First-principles data

When an Al interstitial defect in Ge4SeS3 [P-1, No. 2] (an ordered alloy) is calculated with r2SCAN+rVV10, the distance from the Al atom to its nearest neighbour, S (charge +3) is 2.25 Å, the distance from the Al atom to its nearest neighbour, S (charge +2) is 2.23 Å and the distance from the Al atom to its nearest neighbour, S (charge +1) is 2.23 Å.